Simulation summary

r2SCAN on r2SCAN+rVV10 geometries run on free-standing (100) slab of antipolar orthorhombic (Pbca) Hf0.5Zr0.5O2 with 6 cation layers, indexed on a 10.0 × 5.2 × 5.1 Å cell, Hf and Zr in alternate planes, at +3% biaxial strain, bare (remark: not checked against measurements; it may have no barrier to the lower form; only metastable) finished: surface energy per unit area (mean of both faces, relative to the equally strained crystal) = 1.79 J m-2, energy difference ΔE relative to the undeformed monoclinic (P21/c) bulk crystal = 631.0 meV per cation, vacuum-level difference ΔE_vac between the two sides (absolute value) = 0.00 eV